Calculations on Al₂NP (R3m, #160) (under biaxial strain of -1.2% in the (0001) plane) with SCAN+rVV10 yield an energy relative to the unstrained cell of 3.707 meV/atom and a mean in-plane stress, positive in tension of -3.289 GPa.

Calculations on Al5P3BiSb (R3m) (+1.8% shear strain between [1-100] and [0001]) with HSE06 yield an energy relative to the unstrained cell of 0.806 meV/atom and a shear stress of 0.589 GPa.

Calculations on MgCdO2 (R3m) (+3.6% biaxial strain in the (0001) plane) with PET-OMat-S (machine-learned potential) yield an energy relative to the unstrained cell of 18.41 meV/atom and a mean in-plane stress, positive in tension of 5.435 GPa.

Calculations on ordered WSe₁.₅Te₀.₅ (P3m1, #156) (under biaxial strain of -1.5% in the (0001) plane) with optB88-vdW yield an energy relative to the unstrained cell of 6.524 meV/atom and a mean in-plane stress, positive in tension of -3.125 GPa.